Computed values

crystal & space group & case & theory & result \\
\hline
zinc germanium nitride & P3m1 & biaxial ε∥ = +1.5%, (0001) plane & PET-OMat-S+D3(BJ) (machine-learned potential) & strain energy per atom 5.485 meV per atom; average of the two in-plane principal stresses (tension taken as positive) 4.863 GPa \\
AlB2N3 & P63/mmc & under 6 GPa pressure & PBEsol+D3(BJ) & reciprocal of the direction-averaged inverse hole effective mass 2.567 m₀ \\